DFT results

zinc-blende AlAs, C on the As site neighboring O on the As site, charge 0, Cs symmetry, local vibrational mode: the 3rd highest of 12 found about its light atoms, mainly a stretch of Al-C by HSE06 at r2SCAN's lattice (remark: further local modes may be missing) => harmonic wavenumber (64-site cell, one k-point) 585 cm-1